- clean GaN(10-10) surface, surface Ga atom (bonded to 3 N, and to C of the adsorbate; 0.1 Å above the adsorbate-free surface's top heavy atom) beside intact adsorbed CO, coverage 1.01 × 10¹⁴ cm⁻²: r2SCAN ΔSCF on r2SCAN+rVV10 geometries (remark: its lab check passed, but had no case like this) gallium 2p3/2 core-electron binding energy shift (ΔCEBE) from the same level in the substrate 0.36 eV, Ga 2p3/2 initial-state shift vs. the substrate line 0.50 eV, final-state (screening) contribution to the Ga 2p3/2 binding energy shift from the substrate line -0.14 eV
- clean β-Ga$_{2}$O$_{3}$(010) surface, surface Ga atom (bonded to 3 O, and to N of the adsorbate; 0.2 Å below the adsorbate-free surface's top heavy atom; one of 3 alike) beside intact adsorbed HfCp(NMe2)3, coverage 0.73 × 10¹⁴ cm⁻²: PBEsol ΔSCF on r2SCAN+rVV10 geometries (remark: its lab check passed, but had no case like this; the surface is metastable, as it has a lower form; partly dissociated, with a bond stretched by over 18%; a bond of the surface opens) gallium 2p3/2 core-electron binding energy shift (ΔCEBE) from the same level in the substrate -0.12 eV
- amorphous InGaZnO$_{4}$ bearing 6.9 OH groups per square nanometer, surface Ga atom (bonded to 4 O, and to O of the adsorbate; 1.0 Å below the adsorbate-free surface's top heavy atom) beside the adsorbed product of the step O-Ti(OiPr)3* + H2O → O-Ti(OH)(OiPr)2* + iPrOH (earlier: Ti(OiPr)4 binds at O-H and loses OiPr as iPrOH), coverage 0.86 × 10¹⁴ cm⁻²: HSE06 ΔSCF on r2SCAN+rVV10 geometries (remark: its lab check passed, but had no case like this; one small patch, and a learned potential made the glass; the surface is metastable, as it has a lower form; the product may have lower forms) gallium 2p3/2 core-electron binding energy shift (ΔCEBE) from the same level in the substrate 0.34 eV